First-principles data

| formula | space group | method | volume of the MLFF-optimized structure without DFT optimization [Å3/atom] | MLIP formation energy (MLIP-relaxed structure, no DFT relaxation) [eV atom⁻¹] | MLIP energy above competing phases (MLIP-relaxed structure, no DFT relaxation) [meV/atom] |
|---|---|---|---|---|---|
| Au3Y | I4/mmm | a learned potential, on a structure that the potential relaxed and DFT didn't | 19.08 | -0.658 | 45 |
| RuK4Sb3F24 | P-1 | a learned potential, on a structure that the potential relaxed and DFT didn't | 15.87 | -2.582 | 4 |
| Ru2ZnB2 | I4/mmm | a learned potential, on a structure that the potential relaxed and DFT didn't | 10.73 | -0.095 | 190 |
| Be4Ir2Ni3Si2 | Immm | a learned potential, on a structure that the potential relaxed and DFT didn't | 10.69 | -0.490 | 84 |
| Sc4GeN3 | P4mm | a learned potential, on a structure that the potential relaxed and DFT didn't | 14.21 | -1.505 | 301 |
| CdZr12MgC6Te4 | P-6 | a learned potential, on a structure that the potential relaxed and DFT didn't | 17.85 | -0.913 | 32 |
| Pd2ZrScLi2 | P4mm | a learned potential, on a structure that the potential relaxed and DFT didn't | 17.08 | -0.440 | 105 |
| Ti2BC | P21/m | a learned potential, on a structure that the potential relaxed and DFT didn't | 10.63 | -0.865 | 43 |
| NiSc3 | Cmcm | a learned potential, on a structure that the potential relaxed and DFT didn't | 20.49 | -0.255 | 16 |
| Ta12V4AsS3 | P4mm | a learned potential, on a structure that the potential relaxed and DFT didn't | 16.69 | -0.340 | 108 |
| InPt2Ba4 | I-42d | a learned potential, on a structure that the potential relaxed and DFT didn't | 34.30 | -0.483 | 120 |
| V2Ca4O9 | P21/c | a learned potential, on a structure that the potential relaxed and DFT didn't | 13.66 | -3.028 | 32 |